First-principles data

## Fr2MoOI5 (I4mm), uniaxial strain ∥ [110]: -1.5%
PBEsol+U results
remark: not the ground state
largest local magnetic moment (spin contribution): 1.048 Bohr magnetons

## Sn2GePb5 (Pm), biaxial ε∥ = +4.5%, (001) plane
PBEsol results
remark: without LO-TO splitting
highest optical phonon frequency at Γ: 161 cm-1